First-principles data

crystal & space group & theory & elastic-constant Debye temperature T$_{D}$ [K] & measured \\
\hline
tetragonal WRu$_{2}$Zn & P4/mmm, No. 123 & HSE06 & 397.3 & - \\
hcp copper & - & PBEsol & 370.6 & Cu (Fm-3m): Debye temperature 345 K (0 K, from elastic constants) \\
Mg4Sn3 & Immm & PBEsol & 174.0 & - \\
tetragonal Ba$_{2}$AsH & P4/nmm, No. 129 & r2SCAN & 207.5 & - \\
rhombohedral LaTlTe$_{2}$ & R-3m, No. 166 & optB88-vdW & 160.9 & - \\
PdLi4 & Immm & PBEsol & 279.1 & - \\
tetragonal WFePt$_{6}$ & P4/mmm, No. 123 & MACE-MPA-0 (machine-learned potential) & 318.1 & - \\
Ta5Cr2 & C2/m & PBEsol & 275.0 & - \\
MgGe2 & R-3m & PBEsol & 303.6 & - \\
tetragonal Rb$_{2}$CaCl$_{2}$I$_{2}$ & I4/mmm, No. 139 & PBEsol & 151.9 & - \\
monoclinic Y$_{4}$SnAsS$_{2}$ & P2/m, No. 10 & r2SCAN & 347.2 & - \\
monoclinic ScMo$_{5}$ & C2/m, No. 12 & PBEsol & 429.5 & - \\